Q: What does CAM-B3LYP+SOC give for SiGeO4 (C2/c) (remark: doubtful: it includes the strain energy of another functional's geometry)?
A: The alloy formation enthalpy from the C2/c parent compounds SiO2 and GeO2 is 8.250 meV atom⁻¹.